DFT results

crystal, case, theory, remark, binding energy Eb of the carbon 1s level with respect to the vacuum level of the surface without adsorbates (calibrated to one measured line) [eV]
NH₂-terminated α-cristobalite SiO₂(101) (4.9 NH₂/nm²), "C atom (in C9H24HfN3; bonded to 3 H and N; one of 3 alike) of the adsorbed product of the step N-H* + Hf(NEtMe)4 → N-Hf(NEtMe)3* + HNEtMe, coverage 0.61 per nm²", r²SCAN ΔSCF on r²SCAN+rVV10 geometries, "its lab check passed, but had no case like this; one of several forms of this termination; the surface is metastable, as it has a lower form; the product may have lower forms", 289.75